DFT results

| crystal | system | theory | remark | adsorption energy before reaction (negative if bound) [eV] | overall reaction energy, from the separated reactants to the product [eV] |
|---|---|---|---|---|---|
| otherwise H-covered Ge(001)-2×1 | reaction SbCl3(g) → SbCl2* + Cl* (dissociative adsorption) at the two atoms of one dimer (bare Ge and bare Ge), 2.56 nm² cell | r²SCAN+rVV10 | not checked against measurements | -0.60 | -2.22 |